| Compound | Symmetry | Case | Functional | Remark | Result |
|---|---|---|---|---|---|
| TiSnS4 | #156 | at the lattice parameters of SnGeS4 | r2SCAN+D3(BJ) | - | mean distance to the nearest neighbour 2.492 Å; mean distance from the Ti site to its 6 nearest neighbours 2.449 Å |
| titanium ditelluride | - | two-dimensional crystal | DFT (PBEsol) | - | mean distance to the nearest neighbour 2.745 Å; height between the outermost atoms 3.503 Å; lattice constant a 3.662 Å; mean distance from the Te site to its 3 nearest neighbours 2.745 Å |
| Bi3Eu | #123 | under biaxial strain of +1.5% in the (001) plane, other dimensions fixed | DFT (PBEsol) | doubtful: the k-mesh, or the interpolation on it, may be too coarse | mean distance to the nearest neighbour 3.513 Å; shortest distance from Bi to its first shell of neighbours 3.513 Å; longest distance from Bi to its first shell of neighbours 3.516 Å |
| Pb4SnSSe4 | #107 | +1% [100] uniaxial strain, lateral dimensions fixed | rev-vdW-DF2 | - | mean distance to the nearest neighbour 3.020 Å; shortest distance from Pb to its first shell of neighbours 2.965 Å; longest distance from Pb to its first shell of neighbours 3.159 Å |
| B20 NiSi | P213 | +2% biaxial strain in the (001) plane, other dimensions held | DFT (PBE) | - | mean distance to the nearest neighbour 2.397 Å; shortest distance from Si to its first shell of neighbours 2.397 Å; longest distance from Si to its first shell of neighbours 2.502 Å |
| GdScO3 | P3m1 | on the lattice of LaScO3 | DFT (PBE) | - | mean distance to the nearest neighbour 2.188 Å; mean distance from the Gd site to its 6 nearest neighbours 2.386 Å |
| TiGeO4 | #115 | at the lattice parameters of HfGeO4 | DFT (PBE) | - | mean distance to the nearest neighbour 1.904 Å; mean distance from the Ti site to its 4 nearest neighbours 1.899 Å |
| GeSb2SeTe3 | - | two-dimensional crystal, uniaxially strained by +1% along a shortest lattice vector, transverse dimensions unchanged | DFT (PBEsol) | - | mean distance to the nearest neighbour 2.913 Å; height between the outermost atoms 10.58 Å; shortest distance from Te to its first shell of neighbours 2.781 Å; longest distance from Te to its first shell of neighbours 3.179 Å |
| Bi2InScO6 | #146 | [0001], [11-20] shear strain component = +4.5% | r2SCAN meta-GGA | - | mean distance to the nearest neighbour 2.121 Å; shortest distance from O to its first shell of neighbours 2.057 Å; longest distance from O to its first shell of neighbours 2.626 Å |
| AlGaScN3 | #107 | under biaxial strain of -3% in the (001) plane, other dimensions fixed | DFT (PBEsol) | - | mean distance to the nearest neighbour 2.020 Å; shortest distance from Sc to its first shell of neighbours 2.092 Å; longest distance from Sc to its first shell of neighbours 2.183 Å |
| SnIn2Te4 | - | sheet, on the lattice of SnSc2Te4 | DFT (PBE) | - | mean distance to the nearest neighbour 2.982 Å; height between the outermost atoms 10.94 Å; mean distance from the In site to its 6 nearest neighbours 3.042 Å |
| InAu2 | #194 | at the lattice parameters of Cu2In | DFT (PBEsol) | - | mean distance to the nearest neighbour 2.569 Å; mean distance from the Au site to its first shell of neighbours 2.784 Å |